When orthorhombic Ba3LaSe4 in No. 65 is calculated with r²SCAN+rVV10, the shear modulus μ is 27.2 GPa, the modulus of elasticity is 68.6 GPa, the Poisson ratio is 0.26, the calculated density is 5.37 g/cc, the bulk modulus (K) is 48.3 GPa and the universal elastic anisotropy (AU) is 1.5.
When tetragonal SrLa5Te8 in No. 82 is calculated with r²SCAN+rVV10, the shear modulus μ is 26.8 GPa, the modulus of elasticity is 68.7 GPa, the Poisson ratio is 0.28, the calculated density is 6.56 g/cc, the bulk modulus (K) is 52.3 GPa and the universal elastic anisotropy (AU) is 0.25.
When tetragonal Sc4NiAg3 in No. 123 is calculated with r2SCAN meta-GGA, the shear modulus μ is 33.7 GPa, the modulus of elasticity is 90.3 GPa, the Poisson ratio is 0.34, the calculated density is 6.21 g/cc, the bulk modulus (K) is 94.7 GPa and the universal elastic anisotropy (AU) is 0.63.
Experiment gives CuBr (zincblende, F-43m) a bulk modulus of 39 GPa. Experiment gives CuBr (γ, F-43m) a density of 5.137 g/cm³ (289 K, pycnometry). When CuBr-IV is calculated with r²SCAN+rVV10, the shear modulus μ is 10.9 GPa, the modulus of elasticity is 28.6 GPa, the Poisson ratio is 0.31, the calculated density is 5.58 g/cc, the bulk modulus (K) is 22.9 GPa and the universal elastic anisotropy (AU) is 1.4.
We ran r²SCAN+U on triclinic Cu2MnO5 in No. 2 and found that its shear modulus μ is 34.0 GPa, its modulus of elasticity is 89.3 GPa, its Poisson ratio is 0.31, its calculated density is 4.41 g/cc, its bulk modulus (K) is 58.1 GPa and its universal elastic anisotropy (AU) is 3.7.
We ran r²SCAN+rVV10 on monoclinic Y4MnSe7 in No. 8 and found that its shear modulus μ is 32.0 GPa, its modulus of elasticity is 83.1 GPa, its Poisson ratio is 0.30, its calculated density is 5.38 g/cc, its bulk modulus (K) is 68.2 GPa and its universal elastic anisotropy (AU) is 0.36.
When trigonal AgNbMoO6 in No. 163 is calculated with r2SCAN meta-GGA, the shear modulus μ is 27.3 GPa, the modulus of elasticity is 74.0 GPa, the Poisson ratio is 0.35, the calculated density is 5.61 g/cc, the bulk modulus (K) is 64.1 GPa and the universal elastic anisotropy (AU) is 2.5.
When orthorhombic Ti2NbSnN in No. 63 is calculated with r2SCAN meta-GGA, the shear modulus μ is 52.9 GPa, the modulus of elasticity is 143 GPa, the Poisson ratio is 0.35, the calculated density is 7.00 g/cc, the bulk modulus (K) is 154 GPa and the universal elastic anisotropy (AU) is 0.98.
We ran r2SCAN meta-GGA on double perovskite LiSm2IrO6 and found that its shear modulus μ is 60.4 GPa, its modulus of elasticity is 157 GPa, its Poisson ratio is 0.30, its calculated density is 8.43 g/cc, its bulk modulus (K) is 131 GPa and its universal elastic anisotropy (AU) is 0.43.
We ran r2SCAN meta-GGA on Y4Ir7Ge6 in Im-3m and found that its shear modulus μ is 104 GPa, its modulus of elasticity is 260 GPa, its Poisson ratio is 0.25, its calculated density is 12.1 g/cc, its bulk modulus (K) is 171 GPa and its universal elastic anisotropy (AU) is 0.05.
We ran r2SCAN meta-GGA on monoclinic Sc4SiPTe2 in No. 10 and found that its shear modulus μ is 51.8 GPa, its modulus of elasticity is 127 GPa, its Poisson ratio is 0.23, its calculated density is 4.56 g/cc, its bulk modulus (K) is 78.2 GPa and its universal elastic anisotropy (AU) is 0.38.
We ran r²SCAN+rVV10 on cubic Ba4P2S in No. 227 and found that its shear modulus μ is 5.3 GPa, its modulus of elasticity is 14.9 GPa, its Poisson ratio is 0.42, its calculated density is 3.65 g/cc, its bulk modulus (K) is 30.3 GPa and its universal elastic anisotropy (AU) is 3.9.
We ran r2SCAN meta-GGA on monoclinic Au2InSb in No. 6 and found that its shear modulus μ is 21.1 GPa, its modulus of elasticity is 58.2 GPa, its Poisson ratio is 0.38, its calculated density is 11.9 g/cc, its bulk modulus (K) is 77.5 GPa and its universal elastic anisotropy (AU) is 2.4.
When monoclinic La11Ni4Ge6 in No. 12 is calculated with r2SCAN meta-GGA, the shear modulus μ is 26.3 GPa, the modulus of elasticity is 68.8 GPa, the Poisson ratio is 0.31, the calculated density is 6.58 g/cc, the bulk modulus (K) is 58.3 GPa and the universal elastic anisotropy (AU) is 0.44.
We ran r2SCAN meta-GGA on monoclinic Hf4CuSi4 in No. 12 and found that its shear modulus μ is 105 GPa, its modulus of elasticity is 260 GPa, its Poisson ratio is 0.23, its calculated density is 10.1 g/cc, its bulk modulus (K) is 161 GPa and its universal elastic anisotropy (AU) is 0.24.
We ran r²SCAN+rVV10 on PdPtTe3 in R-3m and found that its shear modulus μ is 34.2 GPa, its modulus of elasticity is 87.3 GPa, its Poisson ratio is 0.27, its calculated density is 9.55 g/cc, its bulk modulus (K) is 57.1 GPa and its universal elastic anisotropy (AU) is 2.0.